Computed values

## Mn$_{2}$La$_{2}$O$_{7}$ [Fd$\bar{3}$m], constrained to the Y$_{2}$Mn$_{2}$O$_{7}$ lattice
SevenNet-l3i5 (machine-learned potential) results
shear modulus (VRH average): 73.89 GPa
Hill Young's modulus E$_{H}$: 203.3 GPa
elastic modulus C$_{11}$: 350.2 GPa
elastic modulus C$_{12}$: 232.7 GPa
elastic modulus C$_{44}$: 86.15 GPa
VRH Poisson's ratio: 0.375

## Mg3ZnF8 [Pmmm]
LDA results
shear modulus (VRH average): 46.41 GPa
Hill Young's modulus E$_{H}$: 122.3 GPa